Simulation summary

SevenNet-l3i5 (machine-learned potential) predicts that TiVO₄ (Cmmm) (-2% uniaxial strain parallel to [001]) has a strain energy per atom of 3.062 meV atom⁻¹ and a uniaxial stress (+ tensile, − compressive) of -4.581 GPa.
PET-OMAD-S (machine-learned potential) predicts that W₂Ag (Fmmm) (-0.75% uniaxial strain parallel to [100]) has a strain energy per atom of 0.517 meV atom⁻¹ and a uniaxial stress (+ tensile, − compressive) of -1.382 GPa.
r2SCAN gives Ba₃Zr₂TiO₉ (P4/mmm) ([110] axis strained by +1%, remaining dimensions unchanged) a strain energy per atom of 1.084 meV atom⁻¹ and a uniaxial stress (+ tensile, − compressive) of 2.968 GPa.
PBEsol gives KBi₂ (Fd-3m) (under biaxial strain of +1.2% in the (001) plane) (remark: doubtful: the k-mesh, or the interpolation on it, may be too coarse) a strain energy per atom of -0.136 meV atom⁻¹ and a mean biaxial stress (tension positive) of 0.110 GPa.
PET-OMAD-S (machine-learned potential) predicts that Ba₂ZrTiO₆ (P4/mmm) (-2% uniaxial strain parallel to [110]) has a strain energy per atom of 4.723 meV atom⁻¹ and a uniaxial stress (+ tensile, − compressive) of -5.740 GPa.
Tersoff (force field) predicts that SiC₃ (Imm2) (+2% uniaxial strain parallel to [100]) (remark: doubtful: it relaxed to a cell whose proportions differ from the given one's by over 8%) has a strain energy per atom of 43.29 meV atom⁻¹ and a uniaxial stress (+ tensile, − compressive) of 54.46 GPa.
PBEsol predicts that cubic K₂SnCl₆ (Fm-3m) (+1% uniaxial strain parallel to [111]) has a strain energy per atom of 0.097 meV atom⁻¹ and a uniaxial stress (+ tensile, − compressive) of 0.224 GPa.
MEAM (force field) predicts that Mn3CoNi4 (Cmmm) (+1.6% biaxial strain in the (001) plane) (remark: doubtful: it relaxed to a cell whose proportions differ from the given one's by over 8%) has a strain energy per atom of 5.317 meV atom⁻¹ and a mean biaxial stress (tension positive) of 4.551 GPa.
Stillinger-Weber (force field) gives Cd₂SSe (P-4m2) (under biaxial strain of -1.2% in the (001) plane) a strain energy per atom of 2.554 meV atom⁻¹ and a mean biaxial stress (tension positive) of -1.317 GPa.
MACE-MPA-0 (machine-learned potential) predicts that Nb₂W₅ (C2/m) (+2% uniaxial strain parallel to [100]) has a strain energy per atom of 5.371 meV atom⁻¹ and a uniaxial stress (+ tensile, − compressive) of 5.072 GPa.
PET-OMAD-S (machine-learned potential) gives reidite (ZrSiO₄) (under biaxial strain of -2% in the (100) plane) a strain energy per atom of 9.820 meV atom⁻¹ and a mean biaxial stress (tension positive) of -8.287 GPa.
MACE-MPA-0 (machine-learned potential) predicts that Ti₄CrAlN₂ (P-6m2) (+1% uniaxial strain parallel to [0001]) has a strain energy per atom of 0.989 meV atom⁻¹ and a uniaxial stress (+ tensile, − compressive) of 2.451 GPa.